Simulation summary

NH3 attack on a Si(OSiH3)2(OH)-OSiH3 cluster representing SiO2 with Si–O bond rupture in aqueous medium, 1 M etchant, 3 more waters treated explicitly, associative channel, distinct from the lowest-lying path found by r2SCAN-D4/SMD//B3LYP-D4 (remark: this method missed its lab check) → Gibbs free energy barrier at 25 °C (largest rise from the reactants or any preceding minimum) 113.9 kJ/mol
wurtzite ZnO, stress-free by DFT-r2SCAN → static relative permittivity εr normal to c at constant strain 8.81, ε33^S (static) 9.65